Computed values

Compound, Symmetry, System, expt., Method, Result
orthorhombic CaGe, "Cmcm, orthorhombic", lattice parameters set to CaSi values, -, DFT (PBEsol), mean distance to the nearest neighbour 2.781 Å; mean distance from the Ge site to its 2 nearest neighbours 2.532 Å
trigonal GeO₈Si₂Sn, "P3, trigonal", -, -, PBEsol+D3(BJ), calculated smallest direct gap 3.032 eV
tetragonal Ba₃O₉SnTi₂, "P4/mmm, tetragonal", under an applied pressure of 8 GPa, -, DFT (PBE), lattice constant a 4.014 Å; lattice constant c 12.00 Å; density 6.615 g/cm³; mean distance to the nearest neighbour 2.146 Å; shortest distance from Ba to its first shell of neighbours 2.804 Å; longest distance from Ba to its first shell of neighbours 2.892 Å
S₄SnW, -, two-dimensional crystal, -, DFT (PBE), work function 5.53 eV
Ga2Al2Sb3As, Pm, -, -, DFT (PBE), energy relative to the Fmm2 order -0.430 meV/atom
tetragonal Co₂NiRuSi₈, "P4/mmm, tetragonal", under an applied pressure of 2 GPa, -, DFT (PBEsol), change in volume -1.053 %
rhombohedral In₂S₃, "R3̄c, rhombohedral", -1% (101̄0) biaxial strain, "unstrained In2S3 (β, I41/amd): band gap = 2.1 eV (indirect)", rev-vdW-DF2, calculated band gap 0.20 eV
PSi, -, "two-dimensional crystal, lattice parameters set to GeP values", -, DFT (PBEsol), ionization energy 5.74 eV
realgar (AsS), -, -, -, rev-vdW-DF2, hole mass (harmonic mean over directions) 1.182 m_e
rhombohedral BiFeO₃, "R3m, rhombohedral", -, -, vdW-DF-C09, calculated band gap 0.00 eV
rhombohedral Nb₄Se₃, "R3̄m, rhombohedral", -, -, DFT-LDA, density of states within about 0.2 eV of the Fermi level 0.828 states/eV per atom
Zn6Bi3As, R-3m, -, -, r2SCAN meta-GGA, density of states within about 0.2 eV of the Fermi level 0.281 states/eV per atom